Ba4Bi2O in I4mm by HSE → net moment 0.00 μB per atom
Y3SbTe3 in Pm-3m by r2SCAN+rVV10 → net moment 0.00 μB per atom